Computed values

InAl3As4 (P-43m), Co on In's site, an ordered alloy / HSE / d_NN(Co–As) at q = 0: 2.44 Å / displacement of Co from the lattice site in charge state 0: 0.01 Å / d_NN(Co–As) at q = -1: 2.44 Å / displacement of Co from the lattice site in charge state -1: 0.01 Å